* low-density a-InGaZnO4 (ρ = 4.75 g/cm³), O atom (bonded to 1 In, 1 Ga and 1 Zn; 3.42 Å from the defect) at an O vacancy (charge 0; the missing O was bonded to 1 In and 1 Ga; nearest metals In at 1.6 Å, Ga at 1.6 Å, In at 3.2 Å, Zn at 3.6 Å and Ga at 3.8 Å): HSE06 on r²SCAN geometries (remark: such values missed their lab check; a learned potential made the glass) quadrupole coupling C_Q of ¹⁷O 4.63 MHz